Simulation summary

According to r²SCAN+rVV10, Cs2AgNbS4 (cesium silver niobium sulfide) [No. 70] has a shear modulus G of 8 GPa and a Young's modulus of 20 GPa.

At the derived from HSE06, and from the study of self-trapping (r²SCAN, with the carrier's self-interaction removed), with any spin-orbit correction level, K3BrCl2 [No. 164] shows a calculated band gap (including any spin-orbit correction) minus the self-trapped hole level depth of 2.97 eV.

According to r2SCAN meta-GGA, intermetallic MoBe [No. 63] has a formation energy from the elements of -0.23 eV/atom.

According to r2SCAN meta-GGA, the (100) facet of Sr8Bi5As (strontium bismuth arsenide) [No. 82] has a r2SCAN molecular adsorption energy of N2 of -0.20 eV.

According to r2SCAN meta-GGA, LaPdPb [P-62m] has a volume per atom of 25.0 A^3/atom.

According to r2SCAN meta-GGA, cubic Laves phase YCo2 [No. 227] has a volume increase of the magnetic state relative to the nonmagnetic state of 5.43 % and a magnetic deformation proxy of 1.04 %.

According to r2SCAN meta-GGA, Zr4Pd2N (zirconium palladium nitride) [No. 227] has a crystallographic density Dx of 8.07 g cm⁻³, a ΔE vs. competing phases of 0 meV/atom, a crystal binding energy relative to isolated atoms of 6.11 eV/atom and a N(EF) of 0.65 per eV per atom.

At the HSE06 hybrid DFT level, platinum(II) sulfate [No. 15] shows a calculated bandgap energy of 3.68 eV.

According to r²SCANh, In7Ga24TiN32 (indium gallium titanium nitride) [No. 215] has a calculated bandgap energy of 0.00 eV.

According to r²SCAN+rVV10, K2HgSnTe4 (potassium mercury tin telluride) [No. 121] has a compression modulus of 21 GPa.

According to HSE06 hybrid DFT, ZnMoN2 (zinc molybdenum nitride) [No. 186] has a calculated minimum direct band gap of 2.04 eV.

According to r²SCAN+rVV10, the (120) facet of Nb2SeF14 [No. 14] has a surface energy σ of 0.15 J/m².